First-principles data

Calculations on Sn on In's site near the interface of amorphous HfO2 on amorphous In3GaZn2O8 (1.8 Å into the amorphous In3GaZn2O8 from interface 2, at a site bonded to 6 O) with DFT-HSE06 (remark: one site in one model; shallow levels aren't counted) yield a thermodynamically stable charge state for all Fermi levels in the gap of amorphous In<sub>3</sub>GaZn<sub>2</sub>O<sub>8</sub> of 1 e.